With DFT-HSE06, we obtain for interstitial O in Tm6UO12 (space group R-3) (remark: 4f levels left out) a (+/0) charge transition level above the VBM of 0.80 eV, a (+/0) charge transition level below the CBM of 2.91 eV, a (0/2-) charge transition level above the VBM of 1.83 eV and a (0/2-) charge transition level below the CBM of 1.89 eV.

Calculations on cobalt replacing zinc in O3SrZn2 (space group Immm) with r²SCAN with HSE06 band edges (remark: further charges may be stable) yield an emission bandwidth at 300 K for hole capture by a center of charge 0 of 0.61 eV.

Calculations on fluorine replacing sulfur in K3Ge(OH)S3·H2O (space group P-1) (2i site at (0.16, 0.89, 0.74), in equilibrium with the host's decomposition products) with r²SCAN with HSE06 band edges yield an energy of defect formation with the Fermi level at the gap centre of 1.17 eV.

With r²SCAN+rVV10, we obtain for HfS4Zr (space group C2/m) an E_exf per unit area of 16.0 meV Å⁻², an exfoliation energy per atom of 62 meV per atom and an exfoliation energy relative to a lower-energy bulk stacking of 17.9 meV Å⁻².

With DFT-r2SCAN, we obtain for gallium dissolved at low concentration in LaMnSi2 (space group Cmcm) (remark: it replaces Si) a ΔH_soln (at solute saturation) of 0.11 eV and a solute relaxation volume of 2.4 Å³ per solute atom.

Calculations on the LiO2Pr(102) surface (space group P2_1/c) (PrO-terminated, with O beneath, from the bulk band edges) with DFT-r2SCAN (remark: 4f levels left out) yield an ionization energy of 4.43 eV.

Calculations on fluorine replacing oxygen in C11H10O3 (space group P2_1) (2a site (0.13, 0.5, 0.02), in equilibrium with the host's decomposition products) with r²SCAN+rVV10 with HSE06 band edges yield an energy of defect formation with the Fermi level at the gap centre of 0.51 eV.

Calculations on a pair made of fluorine at an interstitial site and magnesium replacing silicon in alpha-quartz silicon dioxide with PBE0 (remark: Mg_Si–F_i(0) can rearrange into a lower defect; Mg_Si–F_i can rearrange into a lower defect; the host may rearrange around Mg_Si(0); F_i can rearrange into a lower defect) yield a binding energy (Mg_{Si}× + F_{i}× → (Mg_{Si}–F_{i})×, isolated defects minus complex) of 1.45 eV.